Computed values

crystal	system	functional	remark	result
silicon oxycarbide (amorphous, 9 at% C, 0 at% H, model formula Si₄₂C₁₀O₆₄)	one He atom, at the migration bottleneck of one glass model, inside a ring with 6 Si, 1 C and 5 O members, centred 1.78 Å from the nearest atom before gas insertion, tightest contact 2.16 Å from guest He to host O	r2SCAN+rVV10	not checked against measurements; the glass is a bond-switching model	barrier to permeation (highest point of the easiest path through the glass, relative to the free gas) 0.67 eV; barrier to diffusion (highest point of the easiest path through the glass, relative to the lowest site) 0.72 eV; zero-point correction to the barrier to permeation 0.06 eV
organosilicate glass (SiCOH) with CH3/Si = 1/3 (Si₃₀C₁₀O₅₅H₃₀ model)	one He atom, at the bottleneck in one periodic cell, closest contact 2.14 Å between He of the gas and H of the glass, opening centred 1.97 Å from the nearest atom of the undisturbed structure	r2SCAN+rVV10	not checked against measurements; the glass is a bond-switching model; what the saddle joins is unconfirmed; the top is approximate, as no saddle converged	barrier to permeation (highest point of the easiest path through the glass, relative to the free gas) 0.11 eV; barrier to diffusion (highest point of the easiest path through the glass, relative to the lowest site) 0.15 eV; zero-point correction to the barrier to permeation 0.03 eV
amorphous ZrO2	one Ne atom, at one cell's bottleneck, in a ring of 4 Zr and 4 O atoms, centred 0.75 Å from the nearest atom of the undisturbed glass, closest contact Ne to O 2.28 Å	rev-vdW-DF2 on r2SCAN+rVV10 geometries	not checked against measurements; a learned potential made the glass; bonds of the glass change	barrier to permeation (highest point of the easiest path through the glass, relative to the free gas) 2.95 eV; barrier to diffusion (highest point of the easiest path through the glass, relative to the lowest site) 2.43 eV
non-crystalline sp² BN	one He atom	PBE0-D3(BJ) on r2SCAN+rVV10 geometries	not checked against measurements; the glass is a bond-switching model	barrier to permeation (highest point of the easiest path through the glass, relative to the free gas, median over 5 cells) 1.01 eV; barrier to diffusion (highest point of the easiest path through the glass, relative to the lowest site, median over 5 cells) 1.07 eV
low-density SiO₂ glass	one Ar atom, diffusion bottleneck of a single cell, in an Si8O8 ring, centered 2.74 Å from the closest atom of the guest-free glass, closest contact d(Ar–O) = 2.90 Å	rev-vdW-DF2 on r2SCAN+rVV10 geometries	not checked against measurements; the glass is a bond-switching model	barrier to permeation (highest point of the easiest path through the glass, relative to the free gas) 0.10 eV; barrier to diffusion (highest point of the easiest path through the glass, relative to the lowest site) 0.35 eV
porous methylated silica glass (SiCOH) containing two CH3 groups per three Si (modeled by Si₂₇C₁₈O₄₅H₅₄)	one CH4 molecule, at one supercell's bottleneck, with a closest H–H contact of 2.90 Å and its centre 3.16 Å from the nearest atom of the empty host	r2SCAN+rVV10	not checked against measurements; the glass is a bond-switching model	barrier to permeation (highest point of the easiest path through the glass, relative to the free gas) -0.14 eV; barrier to diffusion (highest point of the easiest path through the glass, relative to the lowest site) 0.08 eV; zero-point correction to the barrier to permeation 0.03 eV
hydrogenated amorphous silicon nitride (SiN:H) with 20% H (modelled as Si44N62H26)	one triplet O2 molecule, at one cell's bottleneck, in a ring of 9 Si and 9 N atoms, centred 1.79 Å from the nearest atom of the undisturbed glass, closest contact O to H 1.99 Å	r2SCAN on r2SCAN+rVV10 geometries	not checked against measurements; the glass is a bond-switching model; the search can miss sites where the gas takes an electron or reacts; for the intact gas, which may also react with the glass	barrier to permeation (highest point of the easiest path through the glass, relative to the free gas) 0.99 eV; barrier to diffusion (highest point of the easiest path through the glass, relative to the lowest site) 1.12 eV
a-SiC:H (42 at.% H, Si₄₀C₄₄H₆₀)	one Ne atom, at the bottleneck in one periodic cell, closest contact 2.03 Å between Ne of the gas and H of the glass, opening centred 1.37 Å from the nearest atom of the undisturbed structure	r2SCAN on r2SCAN+rVV10 geometries	not checked against measurements; the glass is a bond-switching model	barrier to permeation (highest point of the easiest path through the glass, relative to the free gas) 0.46 eV; barrier to diffusion (highest point of the easiest path through the glass, relative to the lowest site) 0.50 eV